First-principles data

When Fe₇Mn₆ [I4/mmm] (double counting: fixed, bands: pbesol, kelvin: 600) is calculated with PBEsol+DMFT at 600 K with a fixed double counting, the proportion of states on the magnetic ions at the poorer edge of the DMFT band gap, defined as 0 if the gap is absent or set by a broad band is 0.00 % and the DMFT lasting moment m averaged over the Mn sites is 3.03 μB.